Simulation summary

formula & space group & theory & result \\
\hline
FeSn$_{5}$ & #140 & DFT (PBEsol) & min. optical phonon freq. at Γ (imag. as negative) 39.29 1/cm \\
Fe$_{6}$Al$_{2}$PN & #12 & DFT (PBEsol) & N(E) within ~0.2 eV of E$_{F}$ 0.891 states/eV per atom; spin polarization around the Fermi energy -37.00 %; largest atomic spin magnetic moment 1.780 μB \\